Calculated properties

A neutral Sb_Cd center in tetragonal CdSb₂ (I4₁22) (24-site supercell, μ_Cd at the Cd-rich limit) was studied in r²SCAN, where its defect formation energy equals 1.65 eV.
Within HSE06, tetragonal WPt₄Cu₃(100) surface (I4/mmm) (film thickness 7.8 Å) is found to have a density of states within about 0.2 eV of the Fermi level of 0.394 states/eV per atom.
Within r2SCAN+rVV10+SOC, orthorhombic SrPb₂F₆(001) surface (Immm) (film thickness 6.2 Å) is found to have an electron affinity of 2.32 eV.
Within r2SCAN+D3(BJ), a 2D slab of ordered InSe₀.₇₅S₀.₂₅ is found to have a calculated widest gap near the Fermi level of 2.083 eV and a calculated gap between filled and empty levels of 2.083 eV.
Within PBEsol, the (100) surface of KSnH (Ama2) (11.7 Å film) is found to have an electron affinity of 2.67 eV.
Within HSE06, hexagonal SrAg₄Zn (P6̄m2) is found to have a calculated band gap of 0.00 eV.
Within PET-OMat-S (machine-learned potential), tetragonal La₄Ag₃Sn (I4/mmm) is found to have an elastic constant C44 of 22.59 GPa, a Poisson's ratio (Hill average) of 0.354, a longitudinal speed of sound in a polycrystal of 3.102 km/s, a transverse speed of sound in a polycrystal of 1.475 km/s and an elastic Debye temperature of 161.0 K.
orthorhombic MoSnS₄ (Pmmn) was studied in rev-vdW-DF2, where its density of states within about 0.4 eV of the Fermi level equals 0.426 states/eV per atom.
A neutral Vac_Ba center (4-fold site) in tetragonal Ba₃PtO₄ (I4/mmm) (32-atom host supercell, chemical potentials taken from the elemental phases) was studied in r²SCAN (remark: doubtful: two programs disagree under PBEsol), where its defect formation energy equals 3.99 eV.
tetragonal Ni₃AgAl₂ (P4/mmm) was studied in PBEsol, where its elastic constant C33 equals 193.7 GPa, its elastic constant C44 equals 112.3 GPa, its Poisson's ratio (Hill average) equals 0.329, its longitudinal speed of sound in a polycrystal equals 5.753 km/s, its transverse speed of sound in a polycrystal equals 2.907 km/s and its elastic Debye temperature equals 420.6 K.
Within BEEF-vdW, magnetoplumbite-type SrFe₁₂O₁₉ is found to have a density of states within about 0.4 eV of the Fermi level of 0.892 states/eV per atom, a spin polarisation near the Fermi level of -58.78 % and a largest spin moment on one atom of 3.555 μB.
tetragonal Ni₆SiS₂(100) surface (I4mm) (film thickness 6.9 Å) was studied in HISS (remark: doubtful: it includes the strain energy of another functional's geometry), where its surface energy equals 1.12 J/m².
tetragonal Pd₄Ag₃(101) surface (I4/mmm) (film thickness 8.3 Å) was studied in SG4, where its density of states within about 0.2 eV of the Fermi level equals 0.960 states/eV per atom.
A neutral Vac_C center in tetragonal Ti₃CN₂ (P4/nmm) (48-atom host supercell, chemical potentials taken from the elemental phases) was studied in MS-B86bl (remark: doubtful: it includes the strain energy of another functional's geometry), where its defect formation energy equals 1.09 eV.
Within PBEsol+U, Cr substituting for Pt in Sr3CuPtO6 (C2/c) (1 in 4) (remark: not the ground state) is found to have a net spin moment of the cell of 6 μB and a largest spin moment on one atom of 2.093 μB.
A neutral Vac_Rh center (11-fold site) in rhombohedral YRh₄Ga₂Al (R3̄m) (periodic cell with 32 atoms) was studied in PBEsol, where its density of states within about 0.4 eV of the Fermi level equals 0.328 states/eV per atom.
Within HSE06, a neutral N interstitial in Pt9Sn2Sb (P4/mmm) (24-atom cell, from the pure elements) (remark: doubtful: it includes the strain energy of another functional's geometry) is found to have a defect formation energy of 4.49 eV.
A neutral Vac_Ti center in rhombohedral TiGaF₆ (R3̄) (periodic cell with 32 atoms) was studied in r²SCAN, where its net spin moment of the cell equals 0.000 μB and its largest spin moment on one atom equals 0.000 μB.
hexagonal LaIr (P6₃/mmc) was studied in r2SCAN+SOC, where its density of states within about 0.2 eV of the Fermi level equals 0.415 states/eV per atom and its mean Fermi velocity equals 3.999 10⁵ m/s.
Within BLYP, tetragonal Ti₂Co(110) surface (I4/mmm) (film thickness 10.4 Å) is found to have a work function of 3.04 eV.
monoclinic RbHS(010) surface (P2₁/m) (film thickness 5.0 Å) was studied in HSE06, where its surface energy equals 0.17 J/m².
Within r²SCAN, a Fe_Cu center in orthorhombic CuSiO₃ (Pmma) (1 out of 8) (remark: not the ground state) is found to have a net spin moment of the cell of 9 μB and a largest spin moment on one atom of 1.811 μB.
Within PBEsol, a Cd_Co center in cubic Ba₂CoPtO₆ (Fm3̄m) (1 out of 4) (remark: not the ground state) is found to have a substitution energy of 0.91 eV.
Within PBEsol+DMFT, a Pt_Ir center in tetragonal TaMnIr₂ (P4/mmm) (1 out of 16) is found to have a largest lasting moment of a d shell in the paramagnet of 3.032 μB and a largest instantaneous moment of a d shell of 3.325 μB.
orthorhombic Ba₄SbAsH₂ (Imma) was studied in PBEsol, where its mean electron mass equals 0.20 electron masses.
tetragonal RhCo₂ (P4/nmm) was studied in AM05, where its net moment equals 1.10 μB per atom.
A Na_Sr center (9-fold site) in orthorhombic Sr₅Ag₂In (Fmmm) (1 out of 20) was studied in HSE06, where its substitution energy equals 0.45 eV.
Within PBEsol, the (101) surface of RhNi4 (I4/mmm) (10.0 Å film) is found to have a work function of 4.73 eV.
Within PBEsol+SOC, Fe substituting for Sn in Zn2SnSiN4 (I-4) (1 in 5) (remark: doubtful: the moment doesn't fit the electron count, so bands are partly filled on this k-mesh) is found to have a net spin moment of the cell of 1.349 μB, a largest spin moment on one atom of 1.208 μB and a largest orbital moment on one atom, in size of 0.040 μB.
Within MACE-MPA-0 (machine-learned potential), a Mg_In center (site 1 of 4) in tetragonal CaY₂In₉ (P4/mmm) (1 out of 18) is found to have a substitution energy of 0.11 eV.
trigonal HgZn₂Te₃(112̄0) surface (P3m1) (film thickness 8.8 Å) was studied in PBEsol, where its surface energy equals 0.24 J/m².
A Mo_Ta center (site 5 of 7) in monoclinic Ta₇WC₄ (Pm) (1 out of 14) was studied in PBEsol, where its substitution energy equals 0.80 eV.